Computed values

As<sub>3</sub>B<sub>4</sub>Sb [#8], biaxial ε<sub>∥</sub> = -2%, (001) plane
functional: DFT-LDA
energy relative to the unstrained cell: 11.90 meV/atom
mean in-plane stress, positive in tension: -6.770 GPa

PtSb<sub>3</sub>Sc<sub>5</sub> [#193], biaxial ε<sub>∥</sub> = -1.5%, (0001) plane
functional: GGA-PBE
calculated band gap: 0.00 eV

O<sub>4</sub>TiZr [#119], lattice parameters set to HfZrO<sub>4</sub> values
functional: GGA-PBE
mean distance to the nearest neighbour: 2.056 Å
mean distance from the Ti site to its 6 nearest neighbours: 2.052 Å

Al<sub>2</sub>O<sub>6</sub>PbSn [#123]
functional: PBEsol+U
density of states within about 0.2 eV of the Fermi level: 0.238 states/eV per atom

zinc blende aluminum phosphide
functional: GLLB-SC
calculated band gap: 2.83 eV
observed: band gap 2.43 eV (zinc blende, 298 K)

gallium nitride
functional: r²SCAN
calculated band gap: 2.35 eV
observed: band gap 3.45 eV (hexagonal)

Re<sub>2</sub>SeTe<sub>3</sub> [#156]
functional: PBE+D3(BJ)
density of states within about 0.2 eV of the Fermi level: 0.880 states/eV per atom
spin polarisation near the Fermi level: 21.93 %
largest spin moment on one atom: 0.553 μB

Al<sub>7</sub>As<sub>4</sub>GaSb<sub>4</sub> [#8], biaxial ε<sub>∥</sub> = +3%, (100) plane
functional: GGA-PBEsol
longest distance from As to its first shell of neighbours: 2.560 Å
strain normal to the (100) plane: -1.344 %